DFT results

compound & symmetry & case & theory & remark & result \\
\hline
NbMo3Se6Te2 & P1 & Br substituting for Te (next to 1 Mo and 2 Nb), 1 in 4 & rVV10 & doubtful: it relaxed to a cell whose proportions differ from the given one's by over 8% & electronic density of states near the Fermi level (within about 0.4 eV) 0.235 states/eV per atom \\
tetragonal Ga$_{2}$ScZn$_{2}$ & I4/mmm, tetragonal & substitutional Al on the Ga site, 1 in every 10 substituted & r²SCAN+SOC & - & electronic density of states near the Fermi level (within about 0.4 eV) 0.239 states/eV per atom \\
Nb4RhPt3 & P4/mmm & Ti substituting for Nb (next to 4 Nb and 8 Pt), 1 in 16 & PET-OMat-S (machine-learned potential) & - & substitutional energy -0.45 eV \\
triclinic Ag$_{3}$CoNi$_{3}$Ru & P1, triclinic & - & r2SCAN meta-GGA & - & electronic density of states near the Fermi level (within about 0.4 eV) 0.925 states/eV per atom; spin polarization around the Fermi energy -59.71 %; highest spin moment of any atom 2.093 Bohr magnetons \\